DFT results

According to PBEsol (partly with r2SCAN force constants) + T-matrix and Boltzmann transport, Cu on Si's site in 4H-SiC (P63mc) (4H polytype, hexagonal (h) Si site, charge -2, 1 unpaired electron, no free-carrier scattering, 1e20 defects/cm³) (remark: the same calculation in r2SCAN missed its lab check on dopants that give free carriers; the defect's scattering is probably a little low; leaves out scattering by the defect's spin or reorientation; rough, as its electronic state depends on the k-points; sensitive to a small gap between the defect's levels) has a lattice thermal conductivity at 300 K (perpendicular to c) of 144 W/(m K) and a lattice thermal conductivity at 300 K (along c) of 134 W/(m K).